## HfZrS2Se2 (P-3m1), +2% biaxial strain in the (0001) plane
PET-OMAD-S+D3(BJ) (machine-learned potential) results
lowest zone-center optical phonon frequency (negative if imaginary): 34.36 cm⁻¹

## PNbS4 (I-4), -1% biaxial strain in the (001) plane
DFT-PBEsol results
strain perpendicular to the (001) plane: 1.029 %

## WLi6O6 (R-3)
DFT-PBE results
theoretical Eg^dir: 3.358 eV

## cubic BaTiO3 (Pm-3m), +1.2% biaxial strain in the (111) plane
PET-OMat-S (machine-learned potential) results
strain energy Es: 4.131 meV atom⁻¹
mean biaxial stress (tension positive): 4.116 GPa

## Cu6Pt (R-3m), -2% biaxial strain in the (0001) plane
DFT (r2SCAN) results
mean density of states in a window of roughly ±0.2 eV centred on EF: 0.307 states/eV per atom
strain energy Es: 11.20 meV atom⁻¹
mean biaxial stress (tension positive): -7.590 GPa

## SnPb2Hg (Cm), at 3 GPa
DFT-PBEsol results
atomic volume: 26.1 Å³/atom

## CuMnF4 (Cmmm), on the lattice of MnFeF4
DFT (r2SCAN) results
magnetization M: 0.67 Bohr magnetons per atom

## BiSbTe3 (R3m)
PET-MAD-S 1.6 (machine-learned potential) results
atomic volume: 32.4 Å³/atom

## PbTiSr2O6 (P4/mmm), at 6 GPa
DFT-PBE results
unit-cell parameter a: 4.073 Å
c-axis lattice parameter: 8.096 Å
D_calc: 6.507 g/cm^3
average nearest-neighbour interatomic distance: 2.140 Å
min. Pb–1NN distance: 2.037 Å
d_max from Pb to its first coordination shell: 2.159 Å

## ScAlO3 (scandium aluminate) (R3c)
mBJ results
remark: doubtful
electron effective mass: 3.06 m0

## AgCu2Al (F-43m)
DFT-PBEsol results
lowest zone-center optical phonon frequency (negative if imaginary): 137.0 cm⁻¹

## TiPbLiH6 (I-4m2)
PET-OMat-S (machine-learned potential) results
atomic volume: 11.7 Å³/atom

## SnTe2 (tin ditelluride) (Fd-3m), -3% biaxial strain in the (001) plane
PBE+D3(BJ) results
mean density of states in a window of roughly ±0.4 eV centred on EF: 0.640 states/eV per atom
mean biaxial stress (tension positive): -1.391 GPa

## Cd2HgSe3 (I-4m2)
PET-OMAD-S (machine-learned potential) results
lowest zone-center optical phonon frequency (negative if imaginary): 27.34 cm⁻¹

## Hg4MgS5 (I-4m2)
DFT (r2SCAN) results
atomic volume: 25.3 Å³/atom

## BaSiSO6 (F-43m)
DFT (LDA) results
atomic volume: 10.5 Å³/atom

## Al3Ga3In2N8 (Pm), Pm order with 43% unlike pairs
HSE06@PBE results
theoretical energy band gap: 2.16 eV

## SnCuGd (P63mc)
DFT-PBE results
magnetization M: 2.35 Bohr magnetons per atom

## TiZrHf2N4 (Cmmm), +1.8% shear strain between [001] and [010]
PET-OMAD-S (machine-learned potential) results
strain energy Es: 1.186 meV atom⁻¹
τ_shear: 1.923 GPa

## TaW4Mo3 (Cmmm)
PW91 results
atomic volume: 16.2 Å³/atom

## Mg6STe5 (Cm)
PET-OMat-S (machine-learned potential) results
lowest zone-center optical phonon frequency (negative if imaginary): 39.09 cm⁻¹

## TiTa2NbN4 (R3m), at 2 GPa
DFT-PBE results
mean density of states in a window of roughly ±0.2 eV centred on EF: 0.438 states/eV per atom

## ZnCoO2 (P1)
DFT-PBE results
D_calc: 5.376 g/cm^3
average nearest-neighbour interatomic distance: 1.974 Å
unit-cell parameter a: 3.232 Å
lattice parameter b: 5.652 Å
c-axis lattice parameter: 6.190 Å
average of the 4 shortest interatomic distances from the Co site: 1.978 Å

## SnPbSrBaO6 (I-4)
DFT-PBE results
D_calc: 7.144 g/cm^3
average nearest-neighbour interatomic distance: 2.224 Å
unit-cell parameter a: 5.907 Å
c-axis lattice parameter: 8.618 Å
average of the 6 shortest interatomic distances from the Pb site: 2.201 Å